compound, system, functional, remark, result
gaseous TaHCl2, name: dichlorohydridotantalum, ωB97M-V//ωB97X-D3(BJ), not checked against measurements; a ground state's spin is unsure, adiabatic electron affinity E_ea 1.09 eV; VDE (anion) 1.48 eV
gaseous BCl(OH2), name: aquachloroboron, r2SCAN-D4//ωB97X-D3(BJ), not checked against measurements; the ion is at best metastable, adiabatic electron affinity E_ea 0.66 eV; VDE (anion) 0.92 eV
gaseous GaPh, name: phenylgallium, ωB97M-V//ωB97X-D3(BJ), not checked against measurements, adiabatic electron affinity E_ea 0.16 eV
gaseous SiF2(NH3), name: amminedifluorosilicon, PBE0-D3(BJ)//ωB97X-D3(BJ), not checked against measurements; the ion is at best metastable; a dipole-bound anion wouldn't show in this basis, "EA (adiabatic, anion made up of loosely associated fragments) -0.01 eV"
gaseous BHMeCl, name: chloro(methyl)borane, B2GP-PLYP-D3(BJ)//ωB97X-D3(BJ), not checked against measurements; the ion is at best metastable, adiabatic electron affinity E_ea -0.31 eV; VDE (anion) 0.42 eV
gaseous CHCl3, name: trichloromethane, PBE0-D3(BJ)//ωB97X-D3(BJ), not checked against measurements, "EA (adiabatic, anion made up of loosely associated fragments) 1.07 eV; vertical detachment energy (VDE) of the anion as a loosely bound fragment complex 3.80 eV"
gaseous SeOF2, name: difluorooxoselenium, ωB97M-V//ωB97X-D3(BJ), -, adiabatic electron affinity E_ea 2.00 eV
gaseous SbClBr, name: bromochloroantimony, PBE0-D3(BJ)//ωB97X-D3(BJ), not checked against measurements; a ground state's spin is unsure, adiabatic electron affinity E_ea 1.90 eV; VDE (anion) 3.45 eV
gaseous Mn(CO)3, name: tricarbonylmanganese, r2SCAN-D4//ωB97X-D3(BJ), not checked against measurements; a ground state's spin is unsure, adiabatic electron affinity E_ea 1.67 eV
gaseous SF5CF2, -, ωB97M-V//ωB97X-D3(BJ), not checked against measurements, "EA (adiabatic, anion made up of loosely associated fragments) 3.16 eV"
gaseous Si(iPr)F3, name: trifluoro(isopropyl)silane, r2SCAN-D4//ωB97X-D3(BJ), this method's mean absolute error is over its lab check's limit; the ion is at best metastable; a dipole-bound anion wouldn't show in this basis, adiabatic electron affinity E_ea -0.71 eV
gaseous ZnMe(tBu), name: (tert-butyl)(methyl)zinc, r2SCAN-D4//ωB97X-D3(BJ), not checked against measurements; more diffuse functions might bind the anion more; the ion is at best metastable, adiabatic electron affinity E_ea -0.26 eV; VDE (anion) 0.32 eV
gaseous SiH2(CF3), name: dihydrido(trifluoromethyl)silicon, r2SCAN-D4//ωB97X-D3(BJ), this method's mean absolute error is over its lab check's limit, adiabatic electron affinity E_ea 2.07 eV
gaseous SbH2(SiMe3), name: dihydrido(trimethylsilyl)antimony, B2GP-PLYP-D3(BJ)//ωB97X-D3(BJ), not checked against measurements; the ion is at best metastable, adiabatic electron affinity E_ea -0.55 eV; VDE (anion) 0.86 eV
gaseous CH3I, name: iodomethane, r2SCAN-D4//ωB97X-D3(BJ), not checked against measurements, "EA (adiabatic, anion made up of loosely associated fragments) 0.89 eV; vertical detachment energy (VDE) of the anion as a loosely bound fragment complex 3.12 eV"
gaseous AlBr2(NHMe2), name: dibromo(dimethylamine)aluminium, ωB97M-V//ωB97X-D3(BJ), not checked against measurements, adiabatic electron affinity E_ea 1.72 eV
gaseous SnMe3(Me-amd), "name: (N,N'-dimethylacetamidinato)trimethyltin", PBE0-D3(BJ)//ωB97X-D3(BJ), not checked against measurements; the ion is at best metastable, AEA (anion rearranges) -0.38 eV; E(neutral) − E(anion) at the rearranged anion geometry 1.48 eV
gaseous CF2ClCFCl, -, ωB97M-V//ωB97X-D3(BJ), not checked against measurements, "EA (adiabatic, anion made up of loosely associated fragments) 2.56 eV"
gaseous TeHF, name: fluorohydridotellurium, ωB97M-V//ωB97X-D3(BJ), -, adiabatic electron affinity E_ea 1.18 eV
gaseous Ga(allyl), name: (allyl)gallium, B2GP-PLYP-D3(BJ)//ωB97X-D3(BJ), not checked against measurements; more diffuse functions might bind the anion more; the ion is at best metastable, AEA (anion rearranges) -0.01 eV; E(neutral) − E(anion) at the rearranged anion geometry 0.09 eV
gaseous SOF4, name: thionyl tetrafluoride, r2SCAN-D4//ωB97X-D3(BJ), this method's mean absolute error is over its lab check's limit, adiabatic electron affinity E_ea 2.64 eV
gaseous SiH3CH2SiH2, -, ωB97M-V//ωB97X-D3(BJ), not checked against measurements, adiabatic electron affinity E_ea 1.50 eV
gaseous (CH3)2CNC(CH3)NC(CH3)3, -, ωB97M-V//ωB97X-D3(BJ), not checked against measurements; the ion is at best metastable, adiabatic electron affinity E_ea -0.29 eV
gaseous OCH2CF3, "name: 2,2,2-trifluoroethoxyl radical", ωB97M-V//ωB97X-D3(BJ), -, adiabatic electron affinity E_ea 2.45 eV
gaseous BCl2(OSiMe3), name: dichloro(trimethylsiloxy)borane, ωB97M-V//ωB97X-D3(BJ), not checked against measurements; the ion is at best metastable; a dipole-bound anion wouldn't show in this basis, adiabatic electron affinity E_ea -0.30 eV
gaseous CH3CHCCCH2CH3, -, ωB97M-V//ωB97X-D3(BJ), not checked against measurements, adiabatic electron affinity E_ea 0.61 eV
gaseous ZnMe(OMe), name: methoxo(methyl)zinc, r2SCAN-D4//ωB97X-D3(BJ), not checked against measurements; the ion is at best metastable, adiabatic electron affinity E_ea -0.04 eV; VDE (anion) 0.77 eV
gaseous CoCl(CO)3, name: tricarbonylchlorocobalt, B2GP-PLYP-D3(BJ)//ωB97X-D3(BJ), not checked against measurements; a ground state's spin is unsure; spin-contaminated, adiabatic electron affinity E_ea 1.56 eV
gaseous C5Me5, name: pentamethylcyclopentadienyl radical, PBE0-D3(BJ)//ωB97X-D3(BJ), this method's mean absolute error is over its lab check's limit, adiabatic electron affinity E_ea 1.20 eV
gaseous GeH3(OSiMe3), name: (trimethylsiloxy)germane, PBE0-D3(BJ)//ωB97X-D3(BJ), not checked against measurements; the ion is at best metastable, adiabatic electron affinity E_ea -0.44 eV; VDE (anion) 1.56 eV
gaseous ZnHPh, name: hydrido(phenyl)zinc, PBE0-D3(BJ)//ωB97X-D3(BJ), not checked against measurements; the ion is at best metastable, adiabatic electron affinity E_ea -0.14 eV; VDE (anion) 0.63 eV
gaseous CH2CHO, name: vinoxy radical, ωB97M-V//ωB97X-D3(BJ), -, adiabatic electron affinity E_ea 1.78 eV